First-principles data

We ran DFT-PBEsol on AgAl (P-6m2) (+2% biaxial strain in the (0001) plane) and found that its lattice constant a is 2.977 Å, its lattice constant c is 4.308 Å, its density is 6.775 g/cm³, its mean distance to the nearest neighbour is 2.755 Å, its shortest distance from Al to its first shell of neighbours is 2.755 Å and its longest distance from Al to its first shell of neighbours is 2.977 Å.
We ran DFT-PBE on a sheet of MoSSe (remark: doubtful) and found that its ionization potential is 5.39 eV.
When SnSi3O8 (C2/m) (-0.5% biaxial strain in the (100) plane) is calculated with WC, the mean electron mass is 0.39 electron masses.
When SiC3O8 (C2) is calculated with DFT-PBEsol, the energy of formation is -1.41 eV per atom.
When NiAg3 (P4/mmm) (-1% uniaxial strain along [110]) is calculated with WC (remark: doubtful), the density of states within about 0.2 eV of the Fermi level is 0.559 states/eV per atom.
When ordered Hf0.5Ti0.5Si2 (Amm2, orthorhombic) (-2.4% equibiaxial strain in (010)) is calculated with DFT-PBE, the density of states within about 0.2 eV of the Fermi level is 0.256 states/eV per atom, the energy relative to the unstrained cell is 14.32 meV/atom and the mean in-plane stress, positive in tension is -6.196 GPa.
We ran DFT (r2SCAN) on a free-standing 2D crystal of Se4SnZr (under an in-plane biaxial strain of +6%) and found that its ionization potential is 6.47 eV.
We ran MS2 on L10 PtZn (P4/mmm, tetragonal) (-1% equibiaxial strain in (001)) and found that its density of states within about 0.2 eV of the Fermi level is 0.235 states/eV per atom and its mean Fermi velocity is 11.04 10⁵ m/s.